| crystal | space group | case | theory | remark | highest-frequency Γ mode without LO–TO splitting [1/cm] |
|---|---|---|---|---|---|
| Sc2Se3 | No. 71 | +1% uniaxial strain along [010], other dimensions held | r2SCAN | without LO-TO splitting | 281 |
| Co2NiGe2 | No. 160 | - | HSE06 | without LO-TO splitting | 296 |
| HfCoGe2 | No. 129 | +4.5% biaxial strain in the (110) plane | HSE06 | without LO-TO splitting | 319 |
| Sc3CoIn2 | No. 123 | -2.4% biaxial strain in the (110) plane | r2SCAN | without LO-TO splitting | 280 |